Crystal & Space group & Theory & Frequency of the lowest Γ-point optical mode (negative values denote imaginary frequencies) [cm⁻¹] \\
\hline
monoclinic Sb$_2$SeTe$_2$ & Cm & DFT-PBE & 31.98 \\